Computed values

With DFT-r2SCAN, we obtain for Ag impurity in titanium monocarbide in #225 (rich conditions defined by equilibrium with the elemental solids or by vacancy formation energies falling to zero, other intermetallic or compound phases disregarded) (remark: this method missed its lab check) an equilibrium E$_{a}$ for C-vacancy-assisted diffusion from the ground-state site, Ti-rich of 3.00 eV and an activation energy for C-vacancy-mediated diffusion at equilibrium under C-rich conditions, referenced to the most stable site of 3.80 eV.
With DFT-r2SCAN, we obtain for Zn impurity in tantalum monocarbide in #225 (rich conditions defined by equilibrium with the elemental solids or by vacancy formation energies falling to zero, other intermetallic or compound phases disregarded) (remark: this method missed its lab check) an equilibrium E$_{a}$ for C-vacancy-assisted diffusion from the ground-state site, Ta-rich of 4.09 eV and an activation energy for C-vacancy-mediated diffusion at equilibrium under C-rich conditions, referenced to the most stable site of 5.98 eV.